DFT results

With SCAN+rVV10, we obtain for NiPdCuSn (F-43m) (remark: doubtful: it includes the strain energy of another functional's geometry) a mixing energy relative to Ni2CuSn and Pd2CuSn in the Fm-3m structure of 45.08 meV per atom.